Calculated properties

Q: What does r2SCAN+rVV10 with HSE06 band edges give for the V(Zn) defect in CdZn4Te4Se (Imm2, orthorhombic) (site 4d at 0 0.4 0.03, in the growth that favours it most) (remark: further charges may be stable)?
A: The formation energy with the Fermi level at midgap is 0.65 eV.

Q: What does r2SCAN with HSE06 band edges give for N on O's site in Sr2MgWO6 (I4/m) (site 4e at 0 0 0.26, in the growth that favours it most) (remark: further charges may be stable)?
A: The formation energy with the Fermi level at midgap is 1.64 eV.

Q: What does HSE06 give for the (10-14) facet of SnSb2Te4 (R-3m, rhombohedral) (a half-occupied layer of Sn termination above Te, from the bulk band edges)?
A: The EA is 4.08 eV.

Task: estimate the r2SCAN result for the (101) facet of SrMgSn (Pnma, orthorhombic) (SrSn termination above Sr).
Answer: direction-averaged surface stress (tensile positive) 0.4 N/m

Task: estimate the r2SCAN+U+rVV10 result for CrOF (Cmcm, orthorhombic).
Answer: exfoliation energy 11.4 meV/Å², exfoliation energy 22 meV/atom, interlayer binding energy for an energetically more favourable stacking 26.4 meV/Å², monolayer E_vac − E_VBM 7.40 eV and single-layer electron affinity 4.93 eV

Task: estimate the r2SCAN result for C on N's site in BN (F-43m).
Answer: trap level Et − Ev (1+/0) -0.09 eV and trap level Et − Ev (0/1−) 0.59 eV

Q: What does r2SCAN+rVV10 give for the (1-10) facet of C12H10Cl3N2Sb (P-1, triclinic) (H termination above Cl)?
A: The calculated surface gap is 1.95 eV.

Task: estimate the r2SCAN with HSE06 band edges result for Sr on Rb's site in Rb2WO4 (C2/m) (site 4i at 0.34 0 0.26, in the growth that favours it most).
Answer: formation energy at the VBM for charge state +1 -3.87 eV, formation energy at the VBM for charge state 0 1.44 eV, formation energy at the VBM for charge state -1 7.42 eV, formation energy at the VBM for charge state -2 13.87 eV and formation energy at the VBM for charge state -3 20.03 eV

Task: estimate the r2SCAN+rVV10 result for KNbH2Cl8 (P-1).
Answer: formation energy relative to the convex hull 8 meV/atom, E_coh per atom 3.31 eV per atom and density 2.41 g/cm^3

Q: What does r2SCAN give for a dilute Sr impurity in L10 CoPt (remark: it replaces Co; with a chemical potential of -0.1 eV for the replaced atom)?
A: The E_sol relative to the pure solute element is 1.33 eV.

Q: What does HSE06 give for the N(i) defect in rock-salt magnesium oxide?
A: The trap level Et − Ev (1+/0) is 2.33 eV, the trap depth Ec − Et (1+/0) is 4.21 eV, the trap level Et − Ev (0/1−) is 3.86 eV and the trap depth Ec − Et (0/1−) is 2.68 eV.

Q: What does HSE06 give for Ca(NH3)2(BH4)2 (Pbcn)?
A: The calculated band gap of the monolayer is 6.45 eV.